First-principles data

Calculations on Br$_{2}$H$_{4}$MgO$_{2}$ [C2/m] with DFT (r2SCAN) yield a min. optical phonon freq. at Γ (imag. as negative) of 44.37 1/cm, an ε$_{∞}$ (isotropic average) of 2.519 and an orientationally averaged refractive index in the long-wavelength limit of 1.587. Calculations on Ir$_{3}$Ru [P$\bar{6}$m2] with hybrid DFT (HSE06) yield a theoretical energy gap of 0.00 eV. Calculations on Ba4Zn3AgGe4 [I-42m] with DFT (PBEsol) (remark: without LO-TO splitting) yield an ω$_{max}$(Γ) of 170 1/cm. Calculations on Au$_{4}$CuSi [P4/mmm] with r2SCAN+SOC yield an average volume per atom of 17.5 A^3/atom. With DFT (PBEsol), we obtain for Ir4Ni2AlIn5 [I4/mmm] an average volume per atom of 15.5 A^3/atom. Calculations on CsRb3Sr2Ca2As4 [Fmm2] (at 1.5 GPa) with DFT (PBEsol) yield a min. optical phonon freq. at Γ (imag. as negative) of 35.38 1/cm, an ε$_{∞}$ (isotropic average) of 6.150 and an orientationally averaged refractive index in the long-wavelength limit of 2.480. With HSE06+BSE, we obtain for orthorhombic BF$_{4}$Na (under 4.5 GPa) an E$_{B}$ of the lowest-lying direct exciton of 2.217 eV, a lowest bright exciton energy of 9.235 eV and a n at 589 nm including e–h interaction of 1.379. In the lab, BF4Na (Cmcm) at ambient pressure shows a refractive index of 1.301 (at 589 nm, middle principal value). Calculations on In$_{2}$S$_{3}$SeZn [Cm] with HISS yield a theoretical smallest valence-to-conduction band gap at the same k-point of 2.677 eV. Calculations on CuHfZr$_{4}$ [P4/mmm] with optB88-vdW (remark: doubtful: it includes the strain energy of another functional's geometry) yield a ΔH$_{f}$ of -0.05 eV per atom. Calculations on Hf$_{3}$NiRu$_{2}$ [P4/mmm] with DFT (PBEsol) yield a min. optical phonon freq. at Γ (imag. as negative) of 72.64 1/cm. With DFT (PBEsol), we obtain for CoLaO$_{6}$Po [P312] (under biaxial strain of +4.5% in the (0001) plane, other dimensions fixed) an elastic strain energy of 55.64 meV per atom and an average in-plane stress (σ$_{xx}$ + σ$_{yy}$)/2 (tensile > 0) of 13.37 GPa. Calculations on S$_{2}$Se$_{4}$Sn$_{3}$ [P3m1] (under uniaxial strain of -0.5% in the [0001] direction) with SevenNet-l3i5+D3(BJ) (machine-learned potential) (remark: without LO-TO splitting) yield an ω$_{max}$(Γ) of 298 1/cm. Calculations on MoN$_{2}$V [Pnnm] (lattice fixed to that of NbMoN$_{2}$) with AM05 yield a theoretical energy gap of 0.00 eV. Calculations on Ti3Ge [Pm-3m] with DFT-LDA (remark: doubtful: it includes the strain energy of another functional's geometry) yield a ΔH$_{f}$ of -0.45 eV per atom. Calculations on Cd$_{4}$Hg$_{3}$MgTe$_{8}$ [P3m1] with HISS yield a theoretical smallest valence-to-conduction band gap at the same k-point of 1.056 eV. Calculations on V-phase AlSc$_{2}$Si$_{2}$ with DFT (r2SCAN) yield an average volume per atom of 17.3 A^3/atom.